DFT results

Q: What does N12-SX give for Hg$_{2}$SeS (space group Cm, No. 8) (remark: doubtful: it includes the strain energy of another functional's geometry)?
A: The HgSe–HgS mixing energy (P63mc endmembers as reference) is 8.388 meV/atom.